DFT results

amorphous In-Ga-Zn-O (In:Ga:Zn = 10:1:1), O atom (bonded to 3 In; 1.68 Å from the defect) at an O vacancy holding two H (charge +2; as one H on metal and a hydroxyl; the missing O was bonded to 2 In, 1 Ga and 1 Zn; nearest metals In at 2.1 Å, Zn at 2.2 Å, In at 2.2 Å, Ga at 2.4 Å and Ga at 3.7 Å) | DFT (r2SCAN) (remark: such values missed their lab check; a learned potential made the glass) | ¹⁷O quadrupole coupling constant (C_Q): 5.12 MHz | η (EFG): 0.39
clean AlN(11-20), reaction AlCH3(g) → AlCH3* (adsorption of a growth species), 1.07 nm² cell | r²SCAN+rVV10 (remark: charges from the smooth valence density) | Bader charge of the adsorbed Al atom: 0.92 e | Bader charge of the adsorbed C atom: -1.00 e
amorphous In-Ga-Zn-O (In:Ga:Zn = 4:1:1), O atom (bonded to 3 In and 1 Ga at 1.86 to 2.44 Å), non-defective cell, melt-quench realization 4 | HSE06 on r²SCAN geometries (remark: such values missed their lab check; a learned potential made the glass) | ¹⁷O quadrupole coupling constant (C_Q): -3.17 MHz
ionizing electron–W(PF$_3$)$_3$ collision in the gas phase that yields the W(PF$_3$)$_2$ cation, a neutral PF$_3$ fragment and 2 free electrons | r²SCAN-D4//ωB97X-D3(BJ) (remark: not checked against measurements; a ground state's spin is unsure) | 0 K thermochemical threshold energy: 10.14 eV
pair of neutral C and Os atoms in vacuum, lowest electronic state identified | scalar-relativistic r²SCAN | energy gap between the two lowest electronic configurations found at 1.5 Å: 0.49 eV
gaseous GaFCl, name: chlorofluorogallium | CCSD(T)//ωB97X-D3(BJ) (remark: not checked against measurements) | ionisation energy (vertical): 9.77 eV | adiabatic ionization potential: 8.62 eV | EA_v: 2.49 eV | electron affinity E(optimized neutral) − E(optimized anion): 3.02 eV | vertical detachment energy of the anion: 3.61 eV
amorphous SiO2 with 4.1 OH per nm², C atom (in a molecule with no bond to the surface; bonded to 2 H, C and I) of intact adsorbed EtI, coverage 0.69 per nm² | PBEsol ΔSCF on r²SCAN+rVV10 geometries (remark: its lab check passed, but had no case like this; one small patch, and a learned potential made the glass; the surface is metastable, as it has a lower form) | BE(C 1s) relative to E$_{vac}$ of the surface prior to adsorption (single-line experimental calibration): 291.00 eV
HfCp(NMe2)3 adsorbed on bare bixbyite In2O3(111), coverage 0.56 per nm², reacted: split into HfC11H22N3 (on O) and H (on O), 1 C-H bond opened | rev-vdW-DF2//r²SCAN+rVV10 (remark: not checked against measurements; electrons probably enter the slab's conduction band, so it's sensitive to the cell and method; other products may be lower) | reactive adsorption energy relative to the gas-phase molecule (negative = exothermic): -2.00 eV
one adsorbed Ir atom at a B-type step (triangular microfacet) of Ir(111) with an alternating Ir–Zn step edge | transition-state theory on r²SCAN+rVV10 (remark: this method missed its lab check on barriers; the adatom is metastable, as it's lower once it enters or rearranges the surface; the added element's arrangement is assumed) | k$_{edge}$ per path for hopping along the step foot (T = 25 °C): 1.1 s⁻¹ | k$_{edge}$ per path for hopping along the step foot (T = 100 °C): 300 s⁻¹ | k$_{edge}$ per path for hopping along the step foot (T = 250 °C): 190000 s⁻¹ | k$_{edge}$ per path for hopping along the step foot (T = 400 °C): 6.7e+06 s⁻¹
fragmentation of surface-bound SiCl$_2$SiCl$_3$ into SiCl$_3$ and SiCl$_2$ adsorbates on ZrSi$_2$(021) (Si as the terminating layer, unit cell edges c < a < b) | RPBE//rev-vdW-DF2 (remark: not checked against measurements) | reaction energy E$_{rxn}$, non-interacting separate adsorbates: -0.86 eV
HfCp(NMe2)3 adsorbed on Si0.5Ge0.5(100)-(2×1), with one H on each dimer atom, molecular adsorbate, areal density 0.82 nm⁻² | r²SCAN+rVV10 (remark: not checked against measurements; one random arrangement of the alloy) | adsorption energy, defined as E(adsorbate/surface) − E(surface) − E(free adsorbate): -0.67 eV
H transfer from adsorbed CH$_3$CH$_2$OH to adsorbed acac, giving Hacac* + CH$_3$CH$_2$O*, on Mo(110), Hacac: acetylacetone (enol), acac: acetylacetonate | harmonic transition-state theory on optB88-vdW//rev-vdW-DF2 (remark: the same calculation in rev-vdW-DF2 missed its lab check on barriers; a lower minimum lies just before the saddle) | log10 of the forward rate constant in s⁻¹ at 200 °C, per site at unit coverages: 11.5 | log10 of the forward rate constant in s⁻¹ at 300 °C, per site at unit coverages: 11.6 | log10 of the forward rate constant in s⁻¹ at 400 °C, per site at unit coverages: 11.7
polar Pca2₁ HfO$_2$ containing Mn on 9.38% of cation sites together with compensating O-site vacancies on 4.69% of O sites, unstressed, one Hf$_{29}$Mn$_3$O$_{61}$ SQS, uniform polarization inversion, polar → tetragonal → reversed polar | HSE06 on r²SCAN+rVV10 geometries (remark: not checked against measurements; the polar phase is strongly distorted; the tetragonal structure is distorted; the reversed state isn't stable) | barrier to reach the tetragonal phase: 10.5 meV per formula unit
pair of neutral Fe and Pt atoms in vacuum, lowest-energy state found, zero impact parameter, as a function of c.m. collision energy | scalar-relativistic LDA (remark: not checked against measurements; lacks spin-orbit coupling, which matters here) | distance of closest approach at 1 eV: 1.633 Å | distance of closest approach at 3 eV: 1.583 Å | distance of closest approach at 10 eV: 1.467 Å | distance of closest approach at 30 eV: 1.293 Å | distance of closest approach at 100 eV: 1.066 Å
SiBr$_4$* → SiBr$_3$* + Br* on the Si-terminated Mo$_3$Si(110) surface | RPBE//rev-vdW-DF2 (remark: not checked against measurements) | reaction energy E$_{rxn}$, non-interacting separate adsorbates: -1.33 eV
a-HfO$_2$ (6.7 OH/nm²), surface Hf atom (bonded to 6 O, and to F of the adsorbate; 3.8 Å below the adsorbate-free surface's top heavy atom) beside intact adsorbed HfF4, at a coverage of 0.84/nm² | r²SCAN on r²SCAN+rVV10 geometries (remark: one small patch, and a learned potential made the glass) | ground-state QTAIM charge of Hf: 2.62 e | Bader charge of Hf with the core hole (hole charge included): 2.78 e